DFT-HSE06 gives Cu2CdCl4 [I-42m] (constrained to the Cu2ZnCl4 lattice) a calculated band-gap energy of 2.57 eV.
rev-vdW-DF2 gives PbBiSbTe4 [P21/m] a hole effective mass mh* harmonically averaged over directions of 0.096 m_e.